Calculated properties

r²SCAN on HSE06 geometries predicts that Au on In's site in bixbyite In2O3 (Ia-3) (charge +1, spin 1/2, on the In site with 6 O at a mean 2.18 Å, about Ci symmetry, nucleus: In with 6 O at 2.12 to 2.27 Å, 3.35 Å from the atom with the most spin, mean of 2 alike) (remark: this charge is never the stable one; the isotropic part lacks core polarization) has a ¹¹⁵In isotropic hyperfine constant of -11.9 MHz and an anisotropic ¹¹⁵In hyperfine interaction constant b (A∥ = a + 2b) of 0.09 MHz.